DFT results

## Si(110):H with one H on every top-layer Si atom, after uptake of 3.2 HCl per nm², removal of one surface atom as SiCl2(g), lateral cell area of 1.25 nm²
HSE06//r2SCAN+rVV10 results
remark: not checked against measurements; a rebuilt layer, which a real surface needn't reach; an upper bound
removal energy (at the easiest site found, with any ligands taken from the surface): 1.34 eV

## Ge:C (Fd-3m, [C] = 8.1×10²⁰ cm⁻³, 1.85% of Ge sites), periodically doped with neutral impurities, r2SCAN cell parameters from before doping, excluding SOC, CB edge read at the L point
LAK on r2SCAN geometries results
remark: the same calculation in HSE06 missed its lab check; other states lie between the host-like edges; the doped cell is a semimetal
calculated change in the band gap on doping (between the host-like band edges): -0.244 eV

## the gas-phase dissociation Si(NH2)(OMe)2 → Si(NH2)(OMe) + OCH3
PBE0-D3(BJ)//ωB97X-D3(BJ) results
remark: not checked against measurements
bond dissociation energy at 0 K: 2.74 eV

## NF3 on hydroxylated monoclinic HfO2(-111) with 2.3 terminal and 2.3 bridging OH per nm², undissociated, 0.76 molecules/nm²
ωB97M-V//r2SCAN+rVV10 results
remark: not checked against measurements; at best metastable, as a reacted form is lower in r2SCAN+rVV10
adsorption energy (negative if bound): -0.49 eV

## ZnTe (zinc telluride) in F-43m, coherent (111) twin boundary, rotation twin, in-plane biaxial strain of −2%
PBEsol on r2SCAN geometries results
step in an electron's potential energy across the fault (going towards the cation face): -0.015 eV

## AlCTa2 in P6_3/mmc, one H atom captured by the C monovacancy
PBEsol on rescaled r2SCAN geometries results
remark: not checked against measurements
log10 of the vacancies per host atom needed to trap half of the H (100 °C): -13.8
log10 of the vacancies per host atom needed to trap half of the H (400 °C): -7.8
log10 of the vacancies per host atom needed to trap half of the H (800 °C): -5.0

## TiSi2 in Fddd, B on Si's site at the stacking fault on (001), with a shift of 1/4[110], axes b < a < c
RPBE on r2SCAN geometries results
remark: not checked against measurements
segregation energy (on the site nearest the fault plane, negative if bound): 0.102 eV
segregation energy (on the lowest site near the fault, negative if bound): 0.031 eV

## amorphous In-Ga-Zn-O (In:Ga:Zn = 3:1:2), O atom (bonded to 3 In and 1 Zn; 3.63 Å from the defect) at an O vacancy holding one H (charge +1; as H on metal; the missing O was bonded to 1 In and 3 Zn; nearest metals Zn at 2.0 Å, In at 2.1 Å, Zn at 2.4 Å, Zn at 2.5 Å and Zn at 3.4 Å)
r2SCAN meta-GGA results
remark: not checked against measurements; a learned potential made the glass; without the cell's charged background, about 0.2 eV higher per unit of positive charge; with the core hole its sign may differ
initial-state O 1s binding-energy shift (relative to its element's mean in the defect-free film): 0.25 eV
initial-state O 1s binding-energy shift (relative to the same atom without the defect): 0.13 eV